Calculated properties

Formula  Space group  Functional  Result
PbO  P4/nmm  an optimally tuned hybrid (PBE-based, with a spin-orbit correction)  calculated Eg,dir − Eg,fund (OT hybrid functional) 0.60 eV
Na2CS3  P-62m  r²SCAN  formation enthalpy -0.55 eV per atom